Calculated properties

Formula & Space group & Case & Functional & Remark & Result \\
\hline
wurtzite-structure GaN with 16.7% of its cation sites occupied by Gd & - & (0001) film at +2% biaxial strain, one quasi-random Ga40Gd8N48 cell & DFT-LDA & not checked against measurements & lattice constant a 3.328 Å; lattice constant c 5.139 Å \\
Si(111) with a full monolayer of H, one bound to each top Si atom & - & F atom (in ClF, which has no bond to the surface; bonded to Cl) of reacted ClF3 (split into ClF (with no bond to the surface) and 2 × F (on Si)), coverage 0.87 per nm² & r2SCAN ΔSCF on r2SCAN+rVV10 geometries & not checked against measurements; other products may be lower; less sure, as electrons probably drifted into a level that the hole pulls down; a charge-transfer final state, so the main line may lie higher & core-level F 1s binding-energy shift (relative to F bonded to Cl in gaseous ClF3, the mean over its unlike such atoms) -3.63 eV; final-state (screening) part of the F 1s shift (relative to F bonded to Cl in gaseous ClF3, the mean over its unlike such atoms) -3.28 eV \\
dried a-SiO$_2$ slab with a free OH coverage of 1.4 nm⁻² and strained Si exposed at the surface & - & surface O atom (bonded to H and Si, and to Hf of the adsorbate; 0.2 Å below the adsorbate-free surface's top heavy atom) beside intact adsorbed HfI4, coverage 0.69 per nm² & PBEsol ΔSCF on r2SCAN+rVV10 geometries & its lab check passed, but had no case like this; one small patch, and a learned potential made the glass; the surface is metastable, as it has a lower form; at best metastable, as a reacted form is lower & core-level O 1s binding energy (from the vacuum level of the adsorbate-free surface, calibrated to one measured line) 539.25 eV; core-level O 1s binding-energy shift (relative to the substrate's own line) 1.07 eV \\
rock-salt yttrium monotelluride & - & r2SCAN structure & HSE06 + Boltzmann transport with a constant mean free path & the same calculation in r2SCAN missed its lab check; without dispersion, so weakly bound layers or chains may lie too far apart; the lattice has imaginary phonons at 295 K in one or more functionals & ordinary weak-field Hall coefficient at 295 K (negative if electron-like) -2.92 ×10⁻¹⁰ m³/C \\
reaction of Ru(CH$_2$CHCH$_2$)* with H* forming Ru* and CH$_3$CHCH$_2$* on Ru(0001) & - & - & optB88-vdW//rev-vdW-DF2 & this method puts whole depositions too far uphill & reaction energy (each species adsorbed separately) 0.36 eV \\
excess Ti atom in non-crystalline Ti$_{42}$Si$_8$N$_{50}$ & - & relaxed from the largest voids, mean over sites & DFT (r2SCAN) & a learned potential made the glass & Bader charge of Ti (at the easiest hop's saddle) 1.60 e; Bader volume of Ti (at the easiest hop's saddle) 10.2 Å³; magnetic moment of Ti (at the easiest hop's saddle) 0.1 μB; distance from Ti to its nearest atom (at the easiest hop's saddle) 1.95 Å \\
3C-silicon carbide & #216 & O-on-C substitution paired with the C vacancy (O$_{\mathrm{C}}$–V$_{\mathrm{C}}$), in its lowest form at each charge & DD-r2SCAN & not checked against measurements & transition level above valence band (+1/0) 1.96 eV; pressure coefficient of the transition level's height above the valence band (+1/0) 6 meV/GPa; pressure coefficient of the transition level's depth below the conduction band (+1/0) -8 meV/GPa \\
interstitial H in a-InGaZnO$_4$ at a reduced density of 4.75 g/cm³ & - & 168-atom sample no. 4 & DD-PBE0 + transition-state theory with r2SCAN prefactors & a learned potential made the glass; the activation energy is too high, to judge by measurements & log10 of the defect's diffusivity in cm²/s (at 100 °C, Fermi level at the conduction band minimum, with trapping at charge -1) -30.3; log10 of the defect's diffusivity in cm²/s (at 200 °C, Fermi level at the conduction band minimum, with trapping at charge -1) -24.0; log10 of the defect's diffusivity in cm²/s (at 300 °C, Fermi level at the conduction band minimum, with trapping at charge -1) -19.9; log10 of the defect's diffusivity in cm²/s (at 400 °C, Fermi level at the conduction band minimum, with trapping at charge -1) -17.0 \\
initially clean TiN(100) surface with F added to a coverage of 8.4 × 10¹⁴ cm⁻² & - & recoil ejection of F from the surface, kick along the outward normal to the F atom, which has 1 F-Ti bond to the surface and is outermost, 0.71 nm² cell at 0 K & r2SCAN molecular dynamics & not checked against measurements; from the kinematics of one elastic head-on hit from behind, so not a sputtering threshold & minimum He ion energy to give the threshold recoil 11.0 eV; minimum Ne ion energy to give the threshold recoil 6.33 eV; minimum Ar ion energy to give the threshold recoil 7.24 eV; minimum Kr ion energy to give the threshold recoil 10.5 eV; minimum Xe ion energy to give the threshold recoil 14.3 eV; minimum electron energy to give the threshold recoil 52.1 keV \\
hydroxylated wurtzite ZnO(0001) surface with a bridging OH density of 5.6 nm⁻² & - & reaction O-H* + O-GaMe2* → (O)2GaMe* + CH4 (later ligand exchange; following O-H* + GaMe3 → O-GaMe2* + CH4; the grafted Ga is bonded to one O and one OH of the surface), 1.08 nm² cell & rev-vdW-DF2//r2SCAN+rVV10 & r2SCAN+rVV10 missed its lab check on barriers; may be largely strain; the polar slab has an unscreened field & activation barrier (from an intermediate) 1.10 eV; reverse barrier (from an intermediate) 0.88 eV \\
gas-phase reaction V(OH)4 → V(OH)3 + OH & - & - & PBE0-D3(BJ) & not checked against measurements & bond dissociation enthalpy at 298 K 373.2 kJ/mol; reaction entropy at 298 K and 1 bar 179 J/(mol K) \\
(CH$_3$)$_3$CNH$_2$/t-WSi$_2$(112) (Si-terminated) & - & - & rev-vdW-DF2 & this method missed its lab check on binding energies & harmonic free energy of adsorption at 10 Pa (200 °C) -0.06 eV; harmonic free energy of adsorption at 10 Pa (300 °C) 0.20 eV; harmonic free energy of adsorption at 10 Pa (400 °C) 0.46 eV \\